Calculated properties

r2SCAN gives Pt3HgCd2 (P4/nmm) a net magnetic moment of 0.00 μB per atom.